First-principles data

| Formula | Theory | Remark | Lowest-barrier direction's hop activation energy [eV] |
|---|---|---|---|
| In/Cu(111) (single adatom) | DFT (PBEsol) | the same calculation in r2SCAN+rVV10 missed its lab check on barriers | 0.031 |
| single Co adatom on a single pseudomorphic layer of Rh on Ru(0001) | RPBE | not checked against measurements; the added element's arrangement is assumed | 0.166 |